- monoclinic CsRbK2Pt2Te4 (space group C2): PBEsol polycrystalline shear modulus in the Voigt-Reuss-Hill approximation 8.86 GPa, E_Hill 23.67 GPa, frequency of the highest optical mode at Γ in the computed cell 184.1 cm⁻¹, energy of mixing ΔE_mix (reference states: RbKPtTe2 and CsKPtTe2, both in space group Imm2) 0.496 meV atom⁻¹, ν (Hill average) 0.336, longitudinal acoustic velocity (polycrystalline average) 2.474 km/s
- orthorhombic Ta6WMo5 (space group Immm): PET-OMAD-S (machine-learned potential) polycrystalline shear modulus in the Voigt-Reuss-Hill approximation 54.10 GPa, E_Hill 149.9 GPa, ν (Hill average) 0.385, longitudinal acoustic velocity (polycrystalline average) 4.426 km/s, aggregate shear-wave velocity VS 1.911 km/s, θD^el 253.3 K
- tetragonal SrCaZn2Cl8 (space group I-4): PBEsol polycrystalline shear modulus in the Voigt-Reuss-Hill approximation 14.83 GPa, E_Hill 39.56 GPa, frequency of the highest optical mode at Γ in the computed cell 289.7 cm⁻¹, energy of mixing ΔE_mix (reference states: SrZnCl4 and CaZnCl4, both in space group I41/a) 2.764 meV atom⁻¹, ν (Hill average) 0.334, longitudinal acoustic velocity (polycrystalline average) 4.330 km/s
- Mg2Ge2PSbAs2 (space group C2): HSE06 polycrystalline shear modulus in the Voigt-Reuss-Hill approximation 28.39 GPa, E_Hill 73.39 GPa, energy of mixing ΔE_mix (reference states: Mg2Ge2PAs3 and Mg2Ge2PSb3, both in space group C2) 7.247 meV atom⁻¹, ν (Hill average) 0.292, longitudinal acoustic velocity (polycrystalline average) 4.882 km/s, aggregate shear-wave velocity VS 2.644 km/s